DFT results

## Fm-3m TiC(100) on R3m InSe(0001)
r²SCAN+rVV10 results
remark: this method failed a lab check: work of separation
W<sub>sep</sub>: 0.37 J m⁻²

## B2 PrMg(100) grown on tetragonal HfO<sub>2</sub>(001)
r²SCAN+rVV10 results
remark: this method failed a lab check: work of separation
W<sub>sep</sub>: 1.56 J m⁻²

## tetragonal CuGaS<sub>2</sub>(110) grown on tetragonal Rb<sub>2</sub>CaH<sub>4</sub>(001)
r²SCAN+rVV10 results
W<sub>sep</sub>: 0.46 J m⁻²
shortest distance across the interface: 1.58 Å
interface dipole Δ: 1.55 eV

## P63/mmc Cd(0001) on I-42d AgAlS2(110)
r²SCAN+rVV10 results
remark: this method failed a lab check: work of separation
W<sub>sep</sub>: 0.44 J m⁻²

## cubic Ge(110) grown on tetragonal CuInSe<sub>2</sub>(110)
r²SCAN+rVV10 results
W<sub>sep</sub>: 1.53 J m⁻²
minimum film–substrate interatomic distance: 2.34 Å
interface dipole Δ: 0.04 eV

## L12 VIr<sub>3</sub>(111) grown on monoclinic NbSb<sub>2</sub>(10-1)
r²SCAN+rVV10 results
W<sub>sep</sub>: 2.54 J m⁻²
shortest distance across the interface: 2.54 Å
ΔΦ (VIr<sub>3</sub> relative to NbSb<sub>2</sub>): 0.56 eV

## tetragonal Sn(100) grown on C-type Gd<sub>2</sub>O<sub>3</sub>(110)
r²SCAN+rVV10 results
remark: this method failed a lab check: work of separation
W<sub>sep</sub>: 0.88 J m⁻²

## cubic FeSi(100) grown on monoclinic B<sub>4</sub>C(010)
r²SCAN+rVV10 results
W<sub>sep</sub>: 3.54 J m⁻²
shortest distance across the interface: 1.91 Å
interface dipole Δ: -0.10 eV